Task: estimate the r²SCAN+rVV10 result for a freestanding Hf0.5Zr0.5O2 membrane with (010) faces and 6 cation layers, derived from the polar oIII polymorph (Pca2_1) (peroxide-forming O adatoms at a coverage of 1 per 27 Å² on each side, polar axis along [001], Hf and Zr on alternating planes) (remark: the same calculation in HSE06 missed its lab check; the k-mesh can miss a band edge).
Answer: IE from the bulk valence band edge (higher-E_vac face) 7.77 eV and ionization energy from the bulk VBM at the surface with the lower vacuum level 7.67 eV

Task: estimate the r²SCAN+rVV10 result for an unsupported 4-cation-layer HfO2 (001) slab cleaved from the monoclinic P21/c phase (2 H2O adsorbed on each surface per 26 Å² cell) (remark: the same calculation in HSE06 missed its lab check; sensitive to the arrangement of H; the k-mesh can miss a band edge).
Answer: ionisation energy from the bulk band edge (mean of both faces) 6.28 eV

Task: estimate the r²SCAN+rVV10 result for an isolated slab with 4 metal-atom layers built from bulk Fm-3m ZrO2 in the (111) orientation (pristine surface, fixed symmetry) (remark: not checked against measurements; keeps its phase only while its symmetry is held; the k-mesh can miss a band edge).
Answer: average ionization potential of the two surfaces 7.22 eV, electron affinity averaged over both surfaces 3.11 eV and calculated band gap Eg (counting any surface states) 4.11 eV